Computed values

Task: estimate the AM05 result for InGaAlSb3 (space group P3m1).
Answer: lowest optical phonon frequency at Γ (imaginary shown as negative) 35.32 1/cm